DFT results

When a missing O atom near the interface of noncrystalline SiO2 with the β-Ga2O3(-201) surface (1.7 Å into the β-Ga2O3 from interface 1, total charge +2, reaction: H in the O vacancy + H on a nearby anion → the vacancy + H2) is calculated with HISS + transition-state theory with a kT/h prefactor (remark: one path at one site in one model; the reactants have a lower arrangement; not checked against measurements), the base-10 logarithm of the zero-point-corrected forward rate in s⁻¹ at 125 °C is 0.3 and the base-10 logarithm of the zero-point-corrected forward rate in s⁻¹ at 400 °C is 5.7.